Computed values

the gas-phase reaction Ir(thd)3 → Ir(thd)2 + thd, thd: 2,2,6,6-tetramethyl-3,5-heptanedionato; PBE0-D3(BJ); length of the Ir-O bond to the dissociating ligand before dissociation 1.994 Å; total Mayer-Wiberg bond order to the leaving ligand 0.89; Bader charge of the leaving ligand in the reactant -0.56 e; vertical bond dissociation energy, electronic energy only 576 kJ mol⁻¹